Computed values

compound  space group  system  theory  result
Mg15V2O18  P-31m  -  HSE06 hybrid DFT  net magnetic moment μ 0.0 μB per atom
Ca15Ge8SiO32  P1  neutral Ge vacancy  r²SCANh  vacancy-induced change in total magnetic moment 0.00 Bohr magnetons
SrRhGe3  Cmmm  -  r2SCAN meta-GGA  B0 82 GPa
Ge3Sb2O9  P6_3/m  -  r2SCAN meta-GGA  m*e along the lightest axis 0.69 m₀; m*e along the heaviest axis 1.76 m₀; energy separation to the next conduction band at the CBM 0.93 eV; minimum energy separation to the next conduction band for states near the CBM 0.49 eV; abs(Ec↑ − Ec↓) 0.00 eV; smallest principal effective mass of holes 1.21 m₀
Mg4TiGe3As8  P-4  -  r2SCAN meta-GGA  shear elastic modulus 23 GPa; Young's modulus of elasticity 60 GPa
TaW4  R-3m  -  r2SCAN meta-GGA  volume 16 A^3/atom
ZnBe2O3  Cmc2_1  -  HSEsol  formation energy from the elements -2.5 eV atom⁻¹
Ga2WN4  R-3  -  a learned potential, on a structure that the potential relaxed and DFT didn't  mean atomic volume of the structure optimised with a machine-learned potential and not with DFT 13.72 A^3/atom; E_f (MLIP energy and geometry, not DFT-relaxed) -0.336 eV atom⁻¹; machine-learned force field energy above the hull of competing phases (MLFF-optimised geometry, not optimised by DFT) 191 meV/atom
ordered In0.5Ga0.5P  Pmc2_1  -  HSE06 with spin-orbit coupling where it matters, at 300 K  HSE06 density-of-states hole mass mdh 0.54 m₀
Bi7InS12  Pm  -  r²SCAN+rVV10  net magnetic moment μ 0.0 μB per atom
RhPt2  Immm  (110) surface  r²SCAN+rVV10  E_surf 2.2 J m-2
La2OS  R-3m  -  r2SCAN meta-GGA  shear elastic modulus 54 GPa; Young's modulus of elasticity 138 GPa